Simulation summary

Task: estimate the r²SCAN+rVV10 result for a-Te-Sn-Ge (15 at.% Sn and 14 at.% Ge, balance Te) (remark: a learned potential made the glass; its conductivities tend to be high).
Answer: Cahill-Pohl minimum thermal conductivity at 300 K 0.24 W/(m K), high-temperature limit of the Cahill-Pohl minimum thermal conductivity 0.24 W/(m K), P-wave velocity V_P 2.27 km/s and shear-wave velocity V_S 1.19 km/s

Task: estimate the r²SCAN+rVV10 result for a-Si-Ge-Se (31 at.% Ge and 31 at.% Se, balance Si) (remark: a learned potential made the glass).
Answer: ion-clamped dielectric constant 12.8 and static relative permittivity 16.5

Task: estimate the r²SCAN result for amorphous Cu43B30Ni16Zr11 (remark: a learned potential made the glass; this method failed its lab check).
Answer: total thermal conductivity λ at T = 600 K 9.47 W/(m K)

Task: estimate the r²SCAN result for amorphous Co64B26Si10 (remark: a learned potential made the glass).
Answer: constant-volume specific heat (harmonic approximation, 500 K) 0.533 kJ/(kg K) and constant-volume specific heat (harmonic approximation, 600 K) 0.545 kJ/(kg K)

Task: estimate the r²SCAN result for a-(Hf₀.₅₁Zr₀.₃₉Ti₀.₁)O₂ (remark: a learned potential made the glass).
Answer: static relative permittivity 22.770

Q: What does r²SCAN+rVV10 give for amorphous indium zinc tungsten oxide (In₀.₅₅Zn₀.₂₆W₀.₁₉O₁.₆₅₅) (remark: a learned potential made the glass)?
A: The ion-clamped dielectric constant is 4.24 and the static relative permittivity is 17.4.

Q: What does r²SCAN+rVV10 give for amorphous Si54C46 at 2.253 g/cm³ (remark: a learned potential made the glass; this method failed its lab check; its conductivities tend to be low)?
A: The Allen-Feldman thermal conductivity at 300 K is 0.896 W/(m K) and the thermal diffusivity at 300 K is 0.518 mm²/s.

Task: estimate the r²SCAN with HSE06's shift result for amorphous aluminum titanium magnesium oxide (Al₀.₅₁Ti₀.₄Mg₀.₀₉O₁.₆₅₅) (remark: a learned potential made the glass).
Answer: computed E_g (Tauc) 4.375 eV and n(633 nm) 1.984

Q: What does r²SCAN+rVV10 give for amorphous silicon boron oxide (Si₀.₆₅B₀.₃₅O₁.₈₂₅) (remark: a learned potential made the glass)?
A: The Cahill-Pohl minimum thermal conductivity at 300 K is 0.91 W/(m K), the high-temperature limit of the Cahill-Pohl minimum thermal conductivity is 1.0 W/(m K), the P-wave velocity V_P is 5.08 km/s and the shear-wave velocity V_S is 2.92 km/s.

Q: What does r²SCAN+rVV10 give for a-S-As-Ga (29 at.% As and 18 at.% Ga, balance S) (remark: a learned potential made the glass; its conductivities tend to be high)?
A: The Cahill-Pohl minimum thermal conductivity at 300 K is 0.43 W/(m K), the high-temperature limit of the Cahill-Pohl minimum thermal conductivity is 0.44 W/(m K), the P-wave velocity V_P is 3.18 km/s and the shear-wave velocity V_S is 1.75 km/s.

Q: What does r²SCAN give for amorphous Ni55N31Si14 (remark: a learned potential made the glass)?
A: The constant-volume specific heat (harmonic approximation, 500 K) is 0.555 kJ/(kg K) and the constant-volume specific heat (harmonic approximation, 600 K) is 0.571 kJ/(kg K).

Q: What does r²SCAN give for a-Se-Sb-As (36 at.% Sb and 14 at.% As, balance Se) (remark: a learned potential made the glass)?
A: The static relative permittivity is 24.522.